second intermediate in the aqueous cleavage of the B-O bond of B(OH)F-OSi(OH)3 (a cluster model of borosilicate glass) by H3PO4, 3 further explicit waters, etchant at 1 mol/L, associative path; at this point: adduct by ωB97M-V/SMD//B3LYP-D4 => Wiberg bond index of the B–O bond to the leaving group 0.59
second transition state in the aqueous cleavage of the B-O bond of BF2-OSi(OH)3 (a cluster model of borosilicate glass) by HF with H3PO4, 3 further explicit waters, etchant at 1 mol/L, its parts already together, associative path; at this point: H transfer by ωB97M-V/SMD//B3LYP-D4 => Wiberg bond index of the B–O bond to the leaving group 0.64, IAO atomic charge at the B centre 1.08 e, IAO atomic charge on the departing O atom -0.80 e
second transition state in the aqueous cleavage of the B-O bond of B(OH)2-OSi(OH)3 (a cluster model of borosilicate glass) by HF2⁻, 4 further explicit waters, etchant at 1 mol/L, associative path; at this point: B-O breaks and H transfer by ωB97M-V/SMD//B3LYP-D4 => Wiberg bond index of the B–O bond to the leaving group 0.28, IAO atomic charge at the B centre 0.99 e, IAO atomic charge on the departing O atom -0.86 e
the second transition state in the aqueous cleavage of the B-O bond of B(OH)2-OSi(OH)3 (a cluster model of borosilicate glass) by HF, 4 further explicit waters, etchant at 1 mol/L, associative path; at this point: H transfer by ωB97M-V/SMD//B3LYP-D4 => Wiberg bond index of the B–O bond to the leaving group 0.61, IAO atomic charge at the B centre 0.95 e, IAO atomic charge on the departing O atom -0.84 e